First-principles data

Ir₂VNb₄Zr (P4̄m2, tetragonal); AM05 (remark: doubtful: it includes the strain energy of another functional's geometry); ΔEf -0.40 eV/atom
Zn₇Ag₂Ca₃ (R3̄m, rhombohedral); PBEsol; ΔEf -0.25 eV/atom
SrO₂ (Immm, orthorhombic); r2SCAN; ΔEf -2.08 eV/atom [experiment: SrO2 (I4/mmm): formation enthalpy = -630.9 kJ/mol, or -2.1798 eV/atom (298 K)]
Ir₃V (P6₃/mmc, hexagonal); r2SCAN; ΔEf -0.55 eV/atom
Hf4Ir4Co4ZnIn3 (P-43m); PBEsol; ΔEf -0.49 eV/atom
ZrCu₂STe₂ (C2/m, monoclinic); r2SCAN+SOC (remark: doubtful: it includes the strain energy of another functional's geometry); ΔEf -0.76 eV/atom
ZrNb7Ni (Imm2); HSE06; ΔEf 0.04 eV/atom
Rb5Cl4I (C2/m); vdW-DF2; ΔEf -2.15 eV/atom
Cu₂NiCo (P2/m, monoclinic); AM05 (remark: doubtful: it includes the strain energy of another functional's geometry); ΔEf 0.10 eV/atom
Sn₄P₇N (R3, rhombohedral); MACE-MPA-0 (machine-learned potential); ΔEf 0.07 eV/atom
MgTl2SiTe4 (I-42m); LDA (remark: doubtful: it includes the strain energy of another functional's geometry); ΔEf -0.33 eV/atom
PdCu2Al (F-43m); r2SCAN; ΔEf -0.40 eV/atom
Al₃Pd (Pnma, orthorhombic); BEEF-vdW (remark: doubtful: it includes the strain energy of another functional's geometry); ΔEf -0.42 eV/atom
Ir₂Rb₃CsCl₂Br₁₀ (Pmm2, orthorhombic); r2SCAN; ΔEf -1.29 eV/atom
Pt₄Fe (I4/m, tetragonal); PBEsol; ΔEf -0.11 eV/atom
Ir2PdGa3 (P4/mmm); WC (remark: doubtful: it includes the strain energy of another functional's geometry); ΔEf -0.48 eV/atom
Ga₂In₂Se₅Te (Cm, monoclinic), nanosheet, 1 layer; rVV10; ΔEf -0.35 eV/atom
VMnHf₆N₂ (Amm2, orthorhombic); HSE06; ΔEf -0.77 eV/atom
TiHf₂Te₆ (P3̄1m, trigonal); r2SCAN+rVV10 (remark: doubtful: it includes the strain energy of another functional's geometry); ΔEf -0.92 eV/atom
Hf4Se5S3 (Pm); rVV10; ΔEf -1.43 eV/atom
Ga₅N₃Se₂S (Pmm2, orthorhombic); PBEsol; ΔEf -0.45 eV/atom
hR24-WB₃; r2SCAN; ΔEf -0.31 eV/atom
Pb₃Mg₂Se₃Te₂ (Imm2, orthorhombic); PBEsol; ΔEf -0.65 eV/atom
AgAu₃Sc₂ (P4mm, tetragonal); r2SCAN+SOC (remark: doubtful: it includes the strain energy of another functional's geometry); ΔEf -0.78 eV/atom